Computed values

corundum-type vanadium sesquioxide by PBEsol+DMFT → largest lasting magnetic moment of any d shell in the paramagnetic regime 1.639 μB, largest instantaneous d-electron local moment 2.065 μB, mass enhancement m*/m 4.972
Ga4NPAs2 [I-42m] by r2SCAN → lattice parameter along the a axis 5.331 angstrom, unit-cell parameter c 10.57 angstrom, crystallographic density Dx 5.237 g/cm³, ⟨dNN⟩ 2.165 angstrom, avg. NN distance (Ga) 2.016 angstrom
LaTlI [P-3m1, No. 164], two-dimensional crystal, 2 layers by r2SCAN+rVV10+SOC → valence band maximum below the vacuum level 3.96 eV
pyrite-type SnN2 by HSE12s → calculated band gap Eg 2.59 eV
CdI2-type zirconium ditelluride, sodium substituting for zirconium, 1 in 9 by PET-OMat-S (machine-learned potential) (remark: doubtful: it includes the strain energy of another functional's geometry) → ΔE_sub 2.55 eV
BaCa3Co2Na2N2 [Fmmm, No. 69] by SevenNet-0 (machine-learned potential) → bulk modulus K 48 GPa
K2PtC6N6 [P-31m, No. 162], gallium substituting for carbon, 1 in 18 by vdW-DF2 → calculated largest Eg near the Fermi energy 2.231 eV, calculated HOMO-LUMO gap 0.781 eV
NbCo4Ag [F-43m, No. 216] by PET-OMat-S (machine-learned potential) → bulk modulus K 170 GPa